low-density a-InGaZnO4 model with ρ = 5.24 g·cm⁻³, Ga atom (bonded to 3 O and 1 H; to 4 O without the defect; 1.43 Å from the defect) at an O vacancy holding one H (charge -1; as H on metal; the missing O was bonded to 2 Ga and 1 Zn; nearest metals Ga at 1.4 Å, Ga at 1.4 Å, Zn at 1.9 Å, Ga at 3.8 Å and In at 3.8 Å) | DFT (r2SCAN) (remark: not checked against measurements; a learned potential made the glass; metals trap two of the electrons, and in HSE06 such forms are almost never as stable as charge +1; without the cell's charged background, about 0.2 eV higher per unit of positive charge; with the core hole its sign may differ) | initial-state contribution to the Ga 1s binding energy shift from the average over Ga atoms in the defect-free film: 0.02 eV | initial-state gallium 1s core-electron binding energy minus that of the same atom without the defect: 0.16 eV